Computed values

Calculations on Ir replacing Ga in corundum-type Ga2O3 (1 in 16) with r2SCAN meta-GGA yield a lattice constant a of 5.005 Å, a lattice constant c of 13.47 Å, a mean distance from the doped site to its 6 nearest neighbours of 2.056 Å and a change in volume per atom of 1.028 %.
With DFT-LDA, we obtain for Cr substituting for Ni (site 2 of 2) in alpha-NiMoO4 [C2/m] (1 in 4) (remark: doubtful: it includes the strain energy of another functional's geometry) a substitution energy of -2.63 eV.
Calculations on the (100) surface of Fe5Co3 [I4/mmm] (9.9 Å film) with r2SCAN meta-GGA yield a surface energy of 2.71 J/m2.
Calculations on a (110) slab of Ag4 Pd5 Zn1 [P4/mmm] (6.0 Å film) with HSE06 hybrid DFT yield a calculated band gap of 0.00 eV.
With MS-PBEl, we obtain for a neutral Rb vacancy in Cl3 Cu1 Rb1 [I4/mmm] (40-atom cell, from the pure elements) (remark: doubtful: it includes the strain energy of another functional's geometry) a defect formation energy of 4.34 eV.
With r2SCAN meta-GGA, we obtain for Te replacing Se in ordered Bi2Se0.5S0.5 [P-3m1] (1 in 6) a lattice constant a of 4.216 Å, a lattice constant c of 24.29 Å, a mean distance from the doped site to its 3 nearest neighbours of 3.173 Å and a change in volume per atom of 1.269 %.
With HSE12, we obtain for ordered CuGa0.75Al0.25O2 [P-3m1] a calculated widest gap near the Fermi level of 3.144 eV and a calculated gap between filled and empty levels of 3.144 eV.
With r2SCAN meta-GGA, we obtain for ordered RuPdSb0.75As0.25 [P-43m] a bulk modulus of 166 GPa.
Calculations on a (10-10)-oriented film of Br3 Rb1 V1 (about 13 Å thick) with HSE06 hybrid DFT yield a calculated band gap of 3.09 eV.
With DFT-LDA, we obtain for In substituting for Ga (next to 4 Sb) in Ga4Al2AsSb5 [P1] (1 in 12) a substitution energy of 0.21 eV.
With revTPSS, we obtain for ordered In0.125Ga0.625Al0.25P [Pm] a calculated widest gap near the Fermi level of 1.422 eV and a calculated gap between filled and empty levels of 1.422 eV.
Calculations on Al replacing B in B1 Pt6 Sb1 Sr2 [R-3m] (1 in 4) with r2SCAN meta-GGA yield a substitution energy of 0.64 eV.
With r2SCAN+rVV10, we obtain for Au3 O4 [P2_1/c] a density of states within about 0.4 eV of the Fermi level of 0.366 states/eV per atom.
With DFT (PBEsol), we obtain for Ga1 O6 Ti3 [R3] a calculated band gap of 0.00 eV.
Calculations on a (100) slab of Fe2 Ge2 Y1 [I4/mmm] (7.9 Å film) with r2SCAN meta-GGA (remark: doubtful: it includes the strain energy of another functional's geometry) yield a surface energy of 1.46 J/m2.
Calculations on the (100) surface of CaRh2Al2 [P4/mbm] (7.4 Å film) with r2SCAN meta-GGA yield a mean distance to the nearest neighbour of 2.533 Å, a distance between the film's outermost nuclei of 5.666 Å and a shortest distance between two atoms of 2.425 Å.
With HSE06 hybrid DFT, we obtain for Ta1 W4 Zr1 [P6_3mc] a volume of 17.8 Å³/atom.
With r2SCAN meta-GGA, we obtain for a (010) slab of ordered In0.5Al0.5Se [P-1] (5.0 Å film) a calculated band gap of 1.89 eV.
Calculations on the neutral H interstitial in Cd2 F5 K1 [Immm] (32-atom cell, from the pure elements) with HSE06 hybrid DFT (remark: doubtful: it includes the strain energy of another functional's geometry) yield a defect formation energy of 1.77 eV.
With HSE06 hybrid DFT, we obtain for Sr8Te3SeH8 [C2/m] an energy of mixing from Sr2TeH2 and Sr2SeH2 in the I4/mmm structure of 6.039 meV/atom.
Calculations on the (010) surface of YRh2Bi2 [Pmmn] (7.1 Å film) with HSE06 hybrid DFT yield a calculated band gap of 0.00 eV.
Calculations on Mg3 Zr2 [R-3m] with HSE06 hybrid DFT yield a calculated band gap of 0.00 eV.
Calculations on CaMg2ZnN [P4/mmm] with HSE06 hybrid DFT yield a density of states within about 0.4 eV of the Fermi level of 0.371 states/eV per atom, a shear modulus (Hill average) of 40.81 GPa, a Young's modulus (Hill average) of 100.7 GPa, a highest zone-centre vibration of the computed cell of 425.1 cm⁻¹, a Poisson's ratio (Hill average) of 0.234 and a longitudinal speed of sound in a polycrystal of 6.180 km/s.
Calculations on a (100)-oriented film of Ni4 Pd4 Rh1 (about 8 Å thick (on the ordered crystal's own axes), with Au for the outermost Ni) with DFT (PBEsol) yield a work function of 5.20 eV.